2H-MoS2 (P63/mmc) with V on 12.5% of the Mo sites (2.3×10²¹ cm⁻³), bulk layered crystal, periodic array of neutral dopants, at the undoped r2SCAN+rVV10 lattice, no spin-orbit coupling by r²SCAN on r²SCAN+rVV10 geometries (remark: not checked against measurements) -> rms hole–impurity matrix element times supercell volume at momentum transfer 1.14 Å⁻¹, 0.90 eV from the band edge 63 eV Å³
Ga-site-doped GaAs (F-43m) with 6.9×10²⁰ Cd atoms per cm³ (3.12% of that sublattice), periodically repeated neutral dopants, lattice constants fixed at the undoped r2SCAN values, no SOC by TASK on r²SCAN geometries (remark: not checked against measurements) -> rms hole–impurity matrix element times supercell volume at momentum transfer 0.55 Å⁻¹, 0.27 eV from the band edge 84 eV Å³
Mo-site-doped 2H-MoS2 (P63/mmc) with an atomic ratio Nb/(Mo + Nb) of 4.17% (7.7×10²⁰ cm⁻³), bulk layered material, ordered neutral dopants, lattice constants fixed at pristine r2SCAN+rVV10 values, SOC neglected by HSE06 on r²SCAN+rVV10 geometries (remark: not checked against measurements) -> rms hole–impurity matrix element times supercell volume at momentum transfer 0.66 Å⁻¹, 0.62 eV from the band edge 100 eV Å³
In-site-doped InP (F-43m) with 7.3×10²⁰ Be atoms per cm³ (3.7% of that sublattice), periodic dopant array, charge state q = 0, cell fixed to the undoped r2SCAN+rVV10 lattice, no SOC by TASK on r²SCAN geometries (remark: not checked against measurements) -> rms hole–impurity matrix element times supercell volume at momentum transfer 0.62 Å⁻¹, 0.28 eV from the band edge 5 eV Å³
SiGe (F-43m) with Ga on 3.7% of the Ge sites (8.7×10²⁰ cm⁻³), ordered alloy, periodic array of neutral dopants, at the undoped r2SCAN lattice, no spin-orbit coupling by r2SCAN (remark: not checked against measurements) -> rms hole–impurity matrix element times supercell volume at momentum transfer 0.65 Å⁻¹, 0.43 eV from the band edge 41 eV Å³
S-site-doped 2H-MoS2 (P63/mmc) with an atomic ratio P/(S + P) of 1% (3.7×10²⁰ cm⁻³), bulk layered material, ordered neutral dopants, lattice constants fixed at pristine r2SCAN+rVV10 values, SOC neglected by TASK on r²SCAN+rVV10 geometries (remark: not checked against measurements) -> rms hole–impurity matrix element times supercell volume at momentum transfer 0.46 Å⁻¹, 0.31 eV from the band edge 140 eV Å³
2H-WS2 (P63/mmc) with As on 1% of the S sites (3.7×10²⁰ cm⁻³), bulk layered crystal, periodic array of neutral dopants, at the undoped r2SCAN+rVV10 lattice, no spin-orbit coupling by LAK on r²SCAN+rVV10 geometries (remark: not checked against measurements) -> rms hole–impurity matrix element times supercell volume at momentum transfer 0.46 Å⁻¹, 0.34 eV from the band edge 94 eV Å³
hexagonal GaN (P63mc) with Zn substituting for 2.78% of the Ga atoms (1.2×10²¹ cm⁻³), periodically repeated neutral dopants, lattice constants fixed at the undoped r2SCAN values, no SOC by TASK on r²SCAN geometries (remark: not checked against measurements) -> rms hole–impurity matrix element times supercell volume at momentum transfer 0.61 Å⁻¹, 0.17 eV from the band edge 57 eV Å³
Ge-site-doped SiGe (F-43m) with 7.3×10²⁰ Ga atoms per cm³ (3.12% of that sublattice), ordered alloy, periodic dopants in charge state q = 0, undoped lattice parameters from r2SCAN, w/o SOC by LAK on r²SCAN geometries (remark: not checked against measurements) -> rms hole–impurity matrix element times supercell volume at momentum transfer 0.57 Å⁻¹, 0.34 eV from the band edge 62 eV Å³
cubic SiC (3C, F-43m) doped with 4.5×10²⁰ cm⁻³ Ga (0.926% of the C sites), periodically repeated neutral dopants, lattice constants fixed at the undoped r2SCAN values, no SOC by LAK on r²SCAN geometries (remark: not checked against measurements) -> rms hole–impurity matrix element times supercell volume at momentum transfer 0.48 Å⁻¹, 0.05 eV from the band edge 89 eV Å³
Ga-doped Ge (Fd-3m, 3.4×10²⁰ cm⁻³, 0.781 at.% substitutional Ga), periodically doped with neutral impurities, r2SCAN cell parameters from before doping, excluding SOC, CB edge read at the L point by r2SCAN (remark: not checked against measurements) -> rms hole–impurity matrix element times supercell volume at momentum transfer 0.48 Å⁻¹, 0.28 eV from the band edge 50 eV Å³
GaAs (space group F-43m) doped with Mg to 1.4×10²¹ cm⁻³ (6.25% substitution of Ga), periodically repeated neutral dopants, lattice constants fixed at the undoped r2SCAN values, no SOC by HSE06 on r²SCAN geometries (remark: not checked against measurements) -> rms hole–impurity matrix element times supercell volume at momentum transfer 0.78 Å⁻¹, 0.29 eV from the band edge 50 eV Å³
In-site-doped InAs (F-43m) with 6.6×10²⁰ Mg atoms per cm³ (3.7% of that sublattice), periodic dopant array, charge state q = 0, cell fixed to the undoped r2SCAN+rVV10 lattice, no SOC by HSE06 on r²SCAN geometries (remark: not checked against measurements) -> rms hole–impurity matrix element times supercell volume at momentum transfer 0.60 Å⁻¹, 0.28 eV from the band edge 6 eV Å³
S-site-doped 2H-WS2 (P63/mmc) with an atomic ratio As/(S + As) of 1.56% (5.7×10²⁰ cm⁻³), bulk layered material, ordered neutral dopants, lattice constants fixed at pristine r2SCAN+rVV10 values, SOC neglected by HSE06 on r²SCAN+rVV10 geometries (remark: not checked against measurements) -> rms hole–impurity matrix element times supercell volume at momentum transfer 0.57 Å⁻¹, 0.52 eV from the band edge 80 eV Å³
Ga-doped Ge (Fd-3m, 2.0×10²⁰ cm⁻³, 0.463 at.% substitutional Ga), periodically doped with neutral impurities, r2SCAN cell parameters from before doping, excluding SOC, CB edge read at the L point by TASK on r²SCAN geometries (remark: not checked against measurements) -> rms hole–impurity matrix element times supercell volume at momentum transfer 0.37 Å⁻¹, 0.16 eV from the band edge 75 eV Å³
W-site-doped 2H-WSe2 (P63/mmc) with an atomic ratio Nb/(W + Nb) of 2% (3.2×10²⁰ cm⁻³), bulk layered material, ordered neutral dopants, lattice constants fixed at pristine r2SCAN+rVV10 values, SOC neglected by LAK on r²SCAN+rVV10 geometries (remark: not checked against measurements) -> rms hole–impurity matrix element times supercell volume at momentum transfer 1.16 Å⁻¹, 0.22 eV from the band edge 17 eV Å³
Al-doped Si (Fd-3m, 2.3×10²⁰ cm⁻³, 0.463 at.% substitutional Al), periodically repeated neutral dopants, lattice constants fixed at the undoped r2SCAN values, no SOC by r2SCAN (remark: not checked against measurements) -> rms hole–impurity matrix element times supercell volume at momentum transfer 0.39 Å⁻¹, 0.12 eV from the band edge 110 eV Å³
SiGe (F-43m) with Al on 0.926% of the Si sites (2.2×10²⁰ cm⁻³), ordered alloy, periodic array of neutral dopants, at the undoped r2SCAN lattice, no spin-orbit coupling by r2SCAN (remark: not checked against measurements) -> rms hole–impurity matrix element times supercell volume at momentum transfer 0.38 Å⁻¹, 0.14 eV from the band edge 87 eV Å³
InAs (F-43m) with Ge on 6.25% of the As sites (1.1×10²¹ cm⁻³), periodic array of neutral dopants, at the undoped r2SCAN+rVV10 lattice, no spin-orbit coupling by LAK on r²SCAN geometries (remark: not checked against measurements) -> rms hole–impurity matrix element times supercell volume at momentum transfer 0.73 Å⁻¹, 0.26 eV from the band edge 130 eV Å³
2H-WS2 (P63/mmc) with Nb on 3.12% of the W sites (5.7×10²⁰ cm⁻³), bulk layered crystal, periodic array of neutral dopants, at the undoped r2SCAN+rVV10 lattice, no spin-orbit coupling by TASK on r²SCAN+rVV10 geometries (remark: not checked against measurements) -> rms hole–impurity matrix element times supercell volume at momentum transfer 0.57 Å⁻¹, 0.52 eV from the band edge 94 eV Å³
S-site-doped 2H-WS2 (P63/mmc) with an atomic ratio P/(S + P) of 1% (3.7×10²⁰ cm⁻³), bulk layered material, ordered neutral dopants, lattice constants fixed at pristine r2SCAN+rVV10 values, SOC neglected by LAK on r²SCAN+rVV10 geometries (remark: not checked against measurements) -> rms hole–impurity matrix element times supercell volume at momentum transfer 0.46 Å⁻¹, 0.34 eV from the band edge 130 eV Å³
Ge (Fd-3m) with Ga on 1.56% of the Ge sites (6.8×10²⁰ cm⁻³), periodic array of neutral dopants, at the undoped r2SCAN lattice, no spin-orbit coupling, conduction band edge taken at L by TASK on r²SCAN geometries (remark: not checked against measurements) -> rms hole–impurity matrix element times supercell volume at momentum transfer 0.55 Å⁻¹, 0.38 eV from the band edge 53 eV Å³
SiGe (F-43m) with In on 3.12% of the Ge sites (7.3×10²⁰ cm⁻³), ordered alloy, periodic array of neutral dopants, at the undoped r2SCAN lattice, no spin-orbit coupling by TASK on r²SCAN geometries (remark: not checked against measurements) -> rms hole–impurity matrix element times supercell volume at momentum transfer 0.57 Å⁻¹, 0.34 eV from the band edge 120 eV Å³
Si3Ge (space group P-4m2) in which B replaces 1.56% of the Ge atoms (1.9×10²⁰ cm⁻³), ordered alloy, periodic dopants in charge state q = 0, undoped lattice parameters from r2SCAN, w/o SOC by TASK on r²SCAN geometries (remark: not checked against measurements) -> rms hole–impurity matrix element times supercell volume at momentum transfer 0.40 Å⁻¹, 0.08 eV from the band edge 71 eV Å³
Fd-3m silicon host with aluminum impurities at 3.12% occupancy of the Si site (1.5×10²¹ cm⁻³), periodically repeated neutral dopants, lattice constants fixed at the undoped r2SCAN values, no SOC by HSE06 on r²SCAN geometries (remark: not checked against measurements) -> rms hole–impurity matrix element times supercell volume at momentum transfer 0.82 Å⁻¹, 0.32 eV from the band edge 100 eV Å³